DFT results

Os [P6_3/mmc, #194], free-standing (10-10) nanofilm (thickness 0.47 nm), 4 atomic layers, both surfaces Os-terminated and cleaved 0.79 Å above the next layer, T = 300 K, transport along [0001]
functional: PBEsol on rescaled r2SCAN geometries
remark: not checked against measurements
conductance per unit width in the ballistic limit: 10.0 G₀/nm
G_ballistic/A: 1.64 ×10¹⁵ S/m²
ratio of ballistic conductance per cross-sectional area to that of the bulk: 1.13
conductivity normalised by its bulk value at the same constant τ: 0.757

gaseous ClF5, name: chlorine pentafluoride
functional: binary-encounter-Bethe (BEB) theory on Hartree-Fock orbitals with an ωB97M-V threshold
remark: not checked against measurements
peak total electron-impact ionisation cross-section: 7.20 Å²
electron energy at which the ionization cross section peaks: 126 eV